Calculated properties

| Formula | Space group | Method | Result |
|---|---|---|---|
| MgNiAl | Imma, #74 | DFT (r2SCAN) | elastic constant (C11) 240 GPa; elastic constant (C12) 29.2 GPa; elastic constant (C13) 56.1 GPa; elastic constant (C22) 211 GPa; elastic constant (C23) 74.4 GPa; elastic constant (C33) 202 GPa |
| Co3AsO8 | C2/m, #12 | r2SCAN+U | elastic constant (C11) 211 GPa; elastic constant (C12) 70.1 GPa; elastic constant (C13) 66.9 GPa; elastic constant (C22) 230 GPa; elastic constant (C23) 65.2 GPa; elastic constant (C33) 315 GPa |
| MnAgAl2 | P4/mmm, #123 | DFT (r2SCAN) | elastic constant (C11) 216 GPa; elastic constant (C12) 34.3 GPa; elastic constant (C13) 82.4 GPa; elastic constant (C33) 135 GPa; elastic constant (C44) 69.3 GPa; elastic constant (C66) 63.7 GPa |
| Ag2MgTiSe4 | I-4 | r2SCAN+rVV10 | elastic constant (C11) 66.4 GPa; elastic constant (C12) 50.1 GPa; elastic constant (C13) 49.5 GPa; elastic constant (C33) 60.6 GPa; elastic constant (C44) 10.7 GPa; elastic constant (C66) 12.7 GPa |
| Nb15Ru | Pm-3m | DFT (r2SCAN) | elastic constant (C11) 274 GPa; elastic constant (C12) 138 GPa; elastic constant (C44) 20.4 GPa |
| Mn5Sn(PO4)6 | P1 | r2SCAN+U | elastic constant (C24) -2.2 GPa; elastic constant (C25) 1.9 GPa; elastic constant (C26) -0.3 GPa; elastic constant (C34) 16.4 GPa; elastic constant (C35) 0.4 GPa; elastic constant (C36) -2.2 GPa |
| alpha-bismuth tetratitanate | - | DFT (r2SCAN) | elastic constant (C46) 2.3 GPa |
| HfTaMo6 | Amm2, #38 | DFT (r2SCAN) | elastic constant (C11) 359 GPa; elastic constant (C12) 155 GPa; elastic constant (C13) 205 GPa; elastic constant (C22) 403 GPa; elastic constant (C23) 150 GPa; elastic constant (C33) 358 GPa |
| ScTi4S8 | R-3m, #166 | DFT (r2SCAN) | elastic constant (C11) 165 GPa; elastic constant (C12) 35.1 GPa; elastic constant (C13) 35.4 GPa; elastic constant (C33) 100 GPa; elastic constant (C44) 42.2 GPa; elastic constant (C14) -10.9 GPa |
| La2Pt5Si | Imm2, #44 | DFT (r2SCAN) | elastic constant (C44) 2.7 GPa; elastic constant (C55) 34.3 GPa; elastic constant (C66) 33.0 GPa |
| Sc8Ru2Al | Imm2 | DFT (r2SCAN) | elastic constant (C55) 34.3 GPa; elastic constant (C66) 41.7 GPa |
| DyPdGe | Imm2, #44 | DFT (r2SCAN) | elastic constant (C11) 202 GPa; elastic constant (C12) 56.3 GPa; elastic constant (C13) 108 GPa; elastic constant (C22) 147 GPa; elastic constant (C23) 66.9 GPa; elastic constant (C33) 192 GPa |
| NaAmW2O8 | I-4 | DFT (r2SCAN) | elastic constant (C16) 18.9 GPa |
| CoSi3P3 | P21, #4 | DFT (r2SCAN) | elastic constant (C46) -2.7 GPa |
| CuSeO4·H2O | P-1, #2 | DFT (r2SCAN) | elastic constant (C45) 4.5 GPa; elastic constant (C46) -6.5 GPa; elastic constant (C56) -7.3 GPa |
| Nb6Mo5Mn | Immm, #71 | DFT (r2SCAN) | elastic constant (C44) 62.8 GPa; elastic constant (C55) 115 GPa; elastic constant (C66) 61.3 GPa |